* 4H-SiC (P63mc), Cr on C's site, 4H polytype, quasi-cubic (k) C site, charge +1, 3 unpaired electrons, Cr relaxed off the site, like an interstitial beside a vacancy, no free-carrier scattering, 1e20 defects/cm³, averaged over directions: PBEsol (partly with r2SCAN force constants) + T-matrix and Boltzmann transport (remark: the same calculation in r2SCAN missed its lab check on dopants that give free carriers; the defect's scattering is probably a little low; leaves out scattering by the defect's spin or reorientation; from a small supercell, whose images affect the defect strongly) reduction of the lattice thermal conductivity at 300 K 69 %, added thermal resistivity at 300 K 5.2 m K/kW